| formula | space group | method | remark | surface energy γ [J/m^2] |
|---|---|---|---|---|
| (0 0 1)-oriented Sr2Si5N8 surface | Cc | r²SCAN+rVV10 | may be polar | 2.2 |